DFT results

Q: What does r2SCAN+rVV10 give for AuRhGe₂S₆ (P2₁/c)?
A: The density is 5.21 g/cm^3, the energy relative to the most stable decomposition products is 3 meV/atom and the cohesive energy of the solid is 4.05 eV/atom.

Task: estimate the r2SCAN+U result for KV₂O₅ (P4/n).
Answer: magnetic moment per atom 0.00 μB/atom

Q: What does r2SCAN give for Mn₂VGe (Fm3̄m)?
A: The ΔH_f is -0.25 eV/atom.

Task: estimate the r2SCAN+rVV10 result for the (210) face of HgSe₂ (Pa3̄).
Answer: surface energy γ 0.29 J m-2